DFT results

DD-RSH-CAM gives a lanthanum substitutional on zirconium (La_Zr) in tetragonal zirconia in P42/nmc, No. 137 (remark: this charge state isn't settled) a distance from the La atom to its nearest neighbour, O (charge +1) of 2.30 Å, a displacement of the La atom from the lattice site (charge +1) of 0.06 Å, a distance from the La atom to its nearest neighbour, O (charge -1) of 2.33 Å and a displacement of the La atom from the lattice site (charge -1) of 0.00 Å.